gas-phase reaction BHCl2 → BHCl + Cl
functional: PBE0-D3(BJ)
B-Cl distance to the leaving ligand in the reactant: 1.734 Å
total Wiberg-Mayer bond order to the leaving ligand: 1.27
relaxed force constant of the bond that breaks: 369 N/m
Bader charge on the leaving ligand in the reactant: -0.70 e
electronic dissociation energy to unrelaxed fragments: 517 kJ/mol

gas-phase reaction BCl2(NEt2) → BCl(NEt2) + Cl
functional: PBE0-D3(BJ)
B-Cl distance to the leaving ligand in the reactant: 1.770 Å
total Wiberg-Mayer bond order to the leaving ligand: 1.11
relaxed force constant of the bond that breaks: 321 N/m
Bader charge on the leaving ligand in the reactant: -0.72 e
electronic dissociation energy to unrelaxed fragments: 507 kJ/mol

gas-phase reaction BCl(NMe2)2 → B(NMe2)2 + Cl
functional: PBE0-D3(BJ)
B-Cl distance to the leaving ligand in the reactant: 1.804 Å
total Wiberg-Mayer bond order to the leaving ligand: 1.03
relaxed force constant of the bond that breaks: 273 N/m
Bader charge on the leaving ligand in the reactant: -0.74 e
electronic dissociation energy to unrelaxed fragments: 513 kJ/mol

the gas-phase reaction BCl2(OiPr) → BCl(OiPr) + Cl
functional: PBE0-D3(BJ)
B-Cl distance to the leaving ligand in the reactant: 1.765 Å
total Wiberg-Mayer bond order to the leaving ligand: 1.12
relaxed force constant of the bond that breaks: 320 N/m
Bader charge on the leaving ligand in the reactant: -0.71 e
electronic dissociation energy to unrelaxed fragments: 505 kJ/mol